DFT results

ωB97X-D3(BJ) predicts that the saddle point for the gas-phase BCl3 + AlI3 → BCl2I + AlClI2 ligand-exchange reaction (singlet PES, step 2/2) has an Al–Cl distance (bond formed in the reaction) of 2.16 Å and a Mayer bond order for the aluminum–chlorine bond established in the course of the reaction of 0.95.

PBE0-D3(BJ) on r2SCAN+rVV10 geometries gives the reaction Si-O + NH3 → Si-NH2 + H-O of one molecule with one Si-O bond in amorphous organosilicate dielectric (SiCOH) containing one -CH3 group per silicon atom (simulated as Si22C22O33H66) (attack at the Si of one SiO3C1 unit, 1.63 Å bond picked for low saddle-point energy, leaving O shared by 2 Si with a bridging angle of 140°) (remark: barely checked against measurements; the glass is a bond-switching model; probably about 0.2 eV too low, to judge by coupled cluster on molecules) an energy of the transition state with respect to the separated reactants (free molecule and glass) of 1.06 eV.

ωB97M-V/SMD//B3LYP-D4 gives the first intermediate in the aqueous cleavage of the Si-N bond of Si(NHSiH3)(OH)2-NHSiH3 (a cluster model of silicon nitride) by acid hydrolysis with H3O⁺ (3 further explicit waters, etchant at 1 mol/L, associative path; at this point: adduct) a Wiberg bond index of the Si–N bond to the leaving group of 0.74, an IAO charge on the central Si atom of 1.81 e and an IAO atomic charge on the departing N atom of -1.18 e.

r2SCAN with spin–orbit coupling gives La2BiN (space group P4/nmm, no. 129) (r2SCAN lattice parameters and atomic positions) (remark: without dispersion, so weakly bound layers or chains may lie too far apart; its Fermi surface is small, so slight doping could change this greatly; it has a gap, or nearly one, in some functional, so may be no metal) a ballistic conductance per unit area across the (001) plane of 0.0239 ×10¹⁵ S/m², a ballistic conductance per unit area across the (100) plane of 0.0336 ×10¹⁵ S/m², a ballistic conductance per unit area across the (110) plane of 0.0352 ×10¹⁵ S/m², a ballistic conductance per unit area across the (101) plane of 0.0325 ×10¹⁵ S/m² and a ballistic conductance per unit area across the (111) plane of 0.0342 ×10¹⁵ S/m².

ωB97M-V/SMD//B3LYP-D4 gives Ta–O scission in Ta2O5 by NH2OH(aq) (attacking atom: O, cluster model: TaO(OH)2-OTaO(OH)2) (explicit solvation by 3 further H2O, 1 mol dm⁻³ etchant, mechanism in which the metal first coordinates the new ligand) (remark: this method missed its lab check; the change with temperature is unreliable; the metal has fewer neighbors than in many solids, so may react far more easily than its film; the metal may hold too few waters; ωB97M-V's barriers on metals are below measured ones; forms with a further bridge, which can be much lower, were left out) a maximum Gibbs energy rise from the reactants or any minimum to a later transition state at 80 °C of 53.3 kJ/mol and a log10 of the per-bond transition state theory rate in s⁻¹ at 80 °C in 1 M etchant of 5.0.

HSE06 on r2SCAN geometries predicts that an In atom (bonded to 6 O; 3.91 Å from the defect) at an O vacancy holding one H (charge -1; as H on metal; the missing O was bonded to 2 In, 1 Ga and 1 Zn; nearest metals Ga at 1.8 Å, Zn at 1.9 Å, In at 2.3 Å, In at 3.5 Å and In at 3.6 Å) in amorphous InGaZnO4 (cooled at 270 K/ps) (remark: such values missed their lab check, which had only other elements; a learned potential made the glass; metals trap two of the electrons, and in HSE06 such forms are almost never as stable as charge +1; includes a lasting rearrangement of the glass) has a C_Q (e²qQ/h) of ¹¹⁵In of -141 MHz.

RPBE//rev-vdW-DF2 predicts that the reaction WCl6* + SiH3* → WCl5* + SiH3Cl* on W(110) (remark: close to its periodic image, so may depend on the cell's size; only an estimate, as no saddle converged; further bonds break past the saddle) has an activation barrier with respect to the separately adsorbed reactants of 0.63 eV.

GGA-PBEsol gives the band of the bend of CH bonded to two C and Hf (the 5th highest in wavenumber of 8 such; 2 modes per cell) at the reacting site after the step O-H* + Hf(MeCp)2Me(OMe) → O-Hf(MeCp)2(OMe)* + CH4 on hydroxylated α-Al2O3(0001), with 15.3 bridging OH per nm² (1.4 nm² cell) (remark: such values missed their lab check in r2SCAN+rVV10; the product may have lower forms) a harmonic freq. (intensity-weighted avg.) of 922 cm-1.